## paramontroseite vanadium(IV) oxide in Pnma
r²SCAN+U results
ε1 at 633 nm: 2.2
ε2 at 633 nm: 1.8

## α-Eu2GeS4
r²SCAN results
stiffness coefficient c46: -1.7 GPa

## La2CoIr3Si4 in P-4m2
r²SCAN results
n(Ir 5d) per atom summed over filled states: 8.1
barycentre of the filled part of the Ir 5d band referenced to the Fermi energy: -3.24 eV
n(Si 3p) per atom summed over filled states: 2.8
barycentre of the filled part of the Si 3p band referenced to the Fermi energy: -3.84 eV

## Pt2Te3Se in C2/m
r²SCAN+rVV10 results
n(Pt 5d) per atom summed over filled states: 8.7
barycentre of the filled part of the Pt 5d band referenced to the Fermi energy: -4.33 eV
n(Te 5s) per atom summed over filled states: 1.9
barycentre of the filled part of the Te 5s band referenced to the Fermi energy: -12.08 eV
n(Te 5p) per atom summed over filled states: 4.1
barycentre of the filled part of the Te 5p band referenced to the Fermi energy: -3.98 eV

## Mg2NbN3 in C2/c
r²SCAN results
Pugh's ductility index (B/G): 2.04
speed of sound (longitudinal): 7.88 km/s
speed of sound (transverse waves): 4.29 km/s
mean sound speed: 4.78 km/s
Debye temperature: 618 K
κ_min: 1.7 W/(m·K)

## C12H11ClN2O in P2_1
r²SCAN+rVV10 results
bulk modulus: 11 GPa

## Li7Mn5O12 in P-1
r²SCAN+U results
total magnetic moment per atom: 0.00 μB/atom

## EuHg5 in Cmmm
r²SCAN results
D(EF) with spin-orbit interaction: 0.55 per eV per atom